First-principles data

[HSE06 hybrid DFT] Cu8Al3 (C2/m), (100) surface, 8.0 Å film: theoretical band gap = 0.00 eV
[HSEsol] NaNiSO4F (C2/c) (remark: not the ground state): theoretical widest gap near the Fermi level = 5.206 eV, theoretical gap between filled and empty levels = 5.206 eV, largest spin moment on one atom = 1.771 μB